crystal & case & functional & remark & result \\
\hline
GaAs (F-43m) with 6.25% of the As atoms replaced by Te (1.4×10²¹ cm⁻³) & periodic dopants in the neutral charge state, lattice vectors of the r2SCAN-relaxed undoped host, spin-orbit effects omitted & HSE06 on r2SCAN geometries & not checked against measurements & band velocity renormalization v/v_undoped at the Fermi surface (corrected for Brillouin-zone folding) 1; spectral weight of the band crossing EF after unfolding 98 %; Te contribution to the band at the Fermi level 3.9 %; Fermi-surface band character from the original atom on the dopant site, before substitution 2.4 % \\
1.5×10²¹ cm⁻³ Ga-doped Si3Ge (P-4m2 host, Ge-site dopant fraction 12.5%) & periodically doped ordered alloy, neutral impurities, r2SCAN cell parameters from before doping, excluding SOC & HSE06 on r2SCAN geometries & not checked against measurements & band velocity renormalization v/v_undoped at the Fermi surface (corrected for Brillouin-zone folding) 1.01; spectral weight of the band crossing EF after unfolding 85 %; Ga contribution to the band at the Fermi level 8.9 %; Fermi-surface band character from the original atom on the dopant site, before substitution 4.2 % \\